TASK on r²SCAN geometries predicts that ZnO (space group P6_3mc) doped with 5.9×10²⁰ cm⁻³ of Ta replacing 1.39% of the Zn atoms (periodic array of neutral dopants, at the undoped r2SCAN lattice, site symmetry 3m, no spin-orbit coupling) (remark: not checked against measurements; another form is close in energy, and other methods may prefer it) has a mean energy of the second-lowest Ta d level in the conduction band relative to the VBM of 5.71 eV, a lowest energy of the second-lowest Ta d-like level lying in the conduction band, measured from the valence-band maximum of 5.63 eV, a maximum energy of the second-lowest Ta d level within the conduction band above the VBM of 5.79 eV, an occupation of the second-lowest conduction-band Ta d level of 0.0 % and a fraction of the second-lowest Ta d conduction-band state localized on Ta of 48 %.